A neutral Si monovacancy (v_Si) in V2CSi (space group P63/mmc) (32-atom cell) was studied in HSE, where its electronic DOS in a window of about ±0.4 eV centered on the Fermi energy equals 0.386 states/eV per atom.
Within DFT-LDA, Mo substituting for As in Cu3AsS4 (space group I-42m) (1 in 4) is found to have an electronic DOS in a window of about ±0.4 eV centered on the Fermi energy of 0.254 states/eV per atom.
Within r²SCAN, CuSn4 (space group Ccce) is found to have an electronic DOS in a window of about ±0.4 eV centered on the Fermi energy of 0.407 states/eV per atom.
Within GGA-PBEsol, SrAgCuSi2 (space group I-4m2) is found to have an electronic DOS in a window of about ±0.4 eV centered on the Fermi energy of 0.319 states/eV per atom.
Y3ZnGa2 (space group P-3m1) was studied in HSE12s, where its electronic DOS in a window of about ±0.4 eV centered on the Fermi energy equals 0.448 states/eV per atom.
Within GGA-PBEsol, La3GaO (space group R-3m) is found to have an electronic DOS in a window of about ±0.4 eV centered on the Fermi energy of 0.695 states/eV per atom.
Mg substituting for In in AuAgIn (space group I4mm) (20% Mg) was studied in HSE, where its electronic DOS in a window of about ±0.4 eV centered on the Fermi energy equals 0.251 states/eV per atom.
Within r2SCAN+SOC, a neutral Y monovacancy (VY) (11-fold site) in Y6AlSb2 (space group P-62m) (27-atom cell) is found to have an electronic DOS in a window of about ±0.4 eV centered on the Fermi energy of 1.144 states/eV per atom.
Within GGA-PBEsol, Sc5InAl2 (space group I4/mcm) is found to have an electronic DOS in a window of about ±0.4 eV centered on the Fermi energy of 1.058 states/eV per atom.
Pt substituting for Co (4-fold site) in FeCo6P4 (space group P-6m2) (1 in 18) was studied in r2SCAN+rVV10 (remark: not the ground state; doubtful: the cells may be in different spin or electronic states, so their differences needn't come from the stated change), where its electronic DOS in a window of about ±0.4 eV centered on the Fermi energy equals 0.505 states/eV per atom, its spin polarisation of the electronic states near the Fermi level equals -28.67 %, its total spin moment per cell equals 11.01 μ_B and its maximum spin magnetic moment on a single atom equals 3.031 μ_B.
Within HSE, a neutral H interstitial in CaLaN4 (space group C2) (24-atom cell) is found to have an electronic DOS in a window of about ±0.4 eV centered on the Fermi energy of 0.345 states/eV per atom.
ZrTi3C2 (space group P-3m1) was studied in MS-PBEl, where its electronic DOS in a window of about ±0.4 eV centered on the Fermi energy equals 0.794 states/eV per atom.
Within HSE, a neutral Te-on-Pt antisite (TePt) (next to 2 Ag and 4 Te) in Pt2AgTe3 (space group P-3m1) (36-atom cell) is found to have an electronic DOS in a window of about ±0.4 eV centered on the Fermi energy of 0.191 states/eV per atom.
A neutral Zr monovacancy (VZr) in Hf3Zr3NiBi2 (space group P31m) (27-atom cell) was studied in v2-sregTM, where its electronic DOS in a window of about ±0.4 eV centered on the Fermi energy equals 0.856 states/eV per atom.
Within DFT-LDA, Ca2InGa3Al4 (space group P-4m2) is found to have an electronic DOS in a window of about ±0.4 eV centered on the Fermi energy of 0.299 states/eV per atom.
Si on the C site (SiC) (next to 3 Cr and 3 Hf) in Hf3CrAl2C2 (space group P3m1) (1 in 8) was studied in GGA-PBEsol, where its electronic DOS in a window of about ±0.4 eV centered on the Fermi energy equals 0.475 states/eV per atom, its spin polarisation of the electronic states near the Fermi level equals 4.28 %, its total spin moment per cell equals 1.504 μ_B and its maximum spin magnetic moment on a single atom equals 0.388 μ_B.